Calculated properties

PET-OMat-S (machine-learned potential) gives ordered MgSe0.5Te0.5 [I-42d] (+1.5% biaxial strain in the (100) plane) an energy relative to the unstrained cell of 1.724 meV/atom and a mean in-plane stress, positive in tension of 0.579 GPa.
GGA-PBEsol predicts that Al3NP2 [P-4m2] (+3% uniaxial strain along [001]) has a volume of 16.6 Å³/atom.